Computed values

Task: estimate the r2SCAN result for RhO(OH) (No. 19).
Answer: formation energy -1.02 eV per atom

Q: What does r2SCAN give for the calcium lutetium oxide Ca2Lu2O5 (No. 63)?
A: The formation energy is -3.54 eV per atom.